## Li4CrVO6 (space group C2/c)
PBE+U results
V/N: 8.8 Å^3/atom

## Sr2TiNbO6 (space group P4/mmm)
PBE results
V/N: 12.9 Å^3/atom

## Au2PdSn (space group Fm-3m)
MACE-MPA-0 (machine-learned potential) results
formation energy from the elements: -0.15 eV atom⁻¹

## YSc4N5 (space group R-3m)
PBE results
remark: without LO-TO splitting
highest-frequency Γ mode without LO–TO splitting: 611 cm⁻¹

## MnBr2 (manganese(II) bromide) (space group C2/m), under 0.5 GPa
vdW-DF-C09 results
largest local spin magnetic moment μ_spin: 4.413 μB
experiment: MnBr2 (trigonal, P-3m1) at ambient pressure: ordered moment = 5 μB (for Mn, 1.35 K)

## GaAl2B2N5 (space group R3m)
r²SCAN results
formation energy from the elements: -0.94 eV atom⁻¹

## Zn2AsI (space group R3m), (0001) plane strained biaxially by +2%
WC results
V/N: 27.5 Å^3/atom

## InGa3O6 (space group Cm), +4.5% biaxial strain parallel to (001), zero out-of-plane strain
HSE06@PBE results
calculated band-gap energy: 2.52 eV
experiment: (In0.25Ga0.75)2O3 (alloy): band gap = 4.55 eV (PLD film)

## ZrSSe (space group P2_1/m)
PBE+D3(BJ) results
formation energy from the elements: -1.52 eV atom⁻¹

## MnCoPdNi (space group Pmm2), (010) plane strained biaxially by +1%
PBE results
V/N: 12.9 Å^3/atom

## MoNbCo6 (space group P4/mmm)
PET-OMat-S (machine-learned potential) results
bulk elastic modulus: 215 GPa

## AlCo2Ni (space group P2_1/m), with the lattice vectors of IrCo2Ni
r²SCAN results
magnetic moment: 0.89 μB per atom

## Ti2Ga2SnGe (space group P4mm)
LDA results
density of states within about 0.2 eV of the Fermi energy: 0.657 states/eV per atom

## In3NPAs (space group P3m1), +1.5% [0001] uniaxial strain
PBEsol results
density of states within about 0.2 eV of the Fermi energy: 0.134 states/eV per atom

## InGaTe2 (space group I222)
PBE results
formation energy from the elements: -0.25 eV atom⁻¹

## Ba3LaCrO6 (space group R-3c)
PBE+U results
formation energy from the elements: -3.06 eV atom⁻¹